Task: estimate the DFT-r2SCAN result for CoSi2 (fluorite, C1), Σ11 (113)[1-10] symmetric tilt GB, Cu on Co site (substituting on the most compressed Co site, one solute atom per 0.94 nm²) (remark: not checked against measurements).
Answer: energy change on moving the solute from a substitutional site in bulk CoSi2 to the segregation site 0.66 eV

Q: What does DFT-r2SCAN give for P substituting for Co at the coincidence interface of Si-terminated CoSi2(111) with Ta-terminated WC-type TaN(0001) (substituting for Co 1.0 Å from the interface plane, one solute atom per 0.86 nm², matched at 7:12 surface cells, rotated by 10.9°, TaN strained by -2.2% and -2.2%) (remark: not checked against measurements; an idealized interface, with no sites tried inside the TaN)?
A: The energy change on moving the solute from a substitutional site in bulk CoSi2 to the segregation site is 0.77 eV.

Task: estimate the DFT-r2SCAN result for Mn substituting for Si at the coincidence interface of Si-terminated CoSi2(111) with β-Si3N4(0001) (substituting for Si 2.3 Å from the interface plane, one solute atom per 0.49 nm², matched at 4:1 surface cells, rotated by 0°, Si3N4 strained by -1.2% and -1.2%) (remark: not checked against measurements; an idealized interface, with no sites tried inside the Si3N4).
Answer: energy change on moving the solute from a substitutional site in bulk CoSi2 to the segregation site -0.18 eV

Task: estimate the DFT-r2SCAN result for Sb substituting for Si at the coincidence interface of Si-terminated CoSi2(111) with Si-terminated 3C-SiC(111) (substituting on the most open Si site, one solute atom per 1.10 nm², matched at 9:13 surface cells, rotated by 13.9°, SiC strained by 1.5% and 1.5%) (remark: not checked against measurements; an idealized interface, with no sites tried inside the SiC).
Answer: energy change on moving the solute from a substitutional site in bulk CoSi2 to the segregation site -0.43 eV